With optB88-vdW//rev-vdW-DF2, we obtain for the step in which adsorbed CH<sub>2</sub>C(O)CHC(O)CHO and adsorbed O react to give adsorbed CH<sub>2</sub>C(O)CHC(O)CO and adsorbed OH on Cu(111) (remark: the same calculation in rev-vdW-DF2 missed its lab check) a barrier height from the separately adsorbed reactants of 0.87 eV. With r2SCAN+rVV10//rev-vdW-DF2, we obtain for the reaction CH* + O* → OH* + C* on W(110) (remark: the same calculation in rev-vdW-DF2 missed its lab check) a barrier height from the separately adsorbed reactants of 2.40 eV. Calculations on the reaction Mo(CH2CHCH2)Cp(CO)2* + H* → MoCp(CO)2* + CH3CHCH2* on Mo(110) precovered with 11.4 H per nm² (in-plane cell area 1.75 nm²) with rev-vdW-DF2 (remark: this method missed its lab check on clean surfaces' barriers; an adsorbed state may be short-lived; the path may rise further; only an estimate, as no saddle converged) yield a barrier height from the separately adsorbed reactants of 2.38 eV. Calculations on the reaction MoF6* + SiCl3* → MoF5* + SiCl3F* on Si-terminated tetragonal MoSi2(112) with r2SCAN+rVV10//rev-vdW-DF2 (remark: the same calculation in rev-vdW-DF2 missed its lab check; the path may rise further; only an estimate, as no saddle converged; further bonds break past the saddle) yield a barrier height from the separately adsorbed reactants of 0.53 eV. Calculations on the reaction Si2H6* + Br* → SiH3SiH2* + HBr* on Si-terminated Mo3Si(110) with optB88-vdW//rev-vdW-DF2 (remark: the same calculation in rev-vdW-DF2 missed its lab check; an adsorbate has partly split) yield a barrier height from the separately adsorbed reactants of 0.98 eV. With optB88-vdW//rev-vdW-DF2, we obtain for the surface reaction NH<sub>3</sub>* + Cl* → NH<sub>2</sub>* + HCl* on the Al-terminated (001) surface of θ-CuAl<sub>2</sub> (remark: the same calculation in rev-vdW-DF2 missed its lab check; a lower minimum lies just before the saddle) a barrier height from the separately adsorbed reactants of 1.63 eV. With optB88-vdW//rev-vdW-DF2, we obtain for the reaction Ta(NH)Cl* + H* → Ta(NH)* + HCl* on N-terminated ε-TaN(10-11) (remark: the same calculation in rev-vdW-DF2 missed its lab check; freeing the products takes more than this barrier; probably too high; only an estimate, as no saddle converged; a reactant or product has no intact minimum) a barrier height from the separately adsorbed reactants of 3.08 eV. Calculations on the elementary step TaCl<sub>5</sub>* + SiCl<sub>3</sub>* → TaCl<sub>4</sub>* + SiCl<sub>4</sub>* on Si-terminated TaSi<sub>2</sub>(10-12) with rev-vdW-DF2 (remark: this method missed its lab check; the surface itself rearranges; the barrier may be far too high, as the path may not begin at the reactant's lowest pose; further bonds break past the saddle) yield a barrier height from the separately adsorbed reactants of 1.59 eV.